DFT results

PBEsol predicts that InScAl2N4 (indium scandium aluminum nitride) in P3m1 (in the InGaAl2N4 lattice) has a lowest ω_opt(Γ) (< 0 if imaginary) of 59.78 cm-1, an average electronic part of the relative permittivity of 5.859 and a direction-averaged n(0) of 2.420.
r²SCAN predicts that ZrVNi2Si4 (zirconium vanadium nickel silicide) in P4mm has a total magnetic moment per atom of 0.17 Bohr magnetons per atom.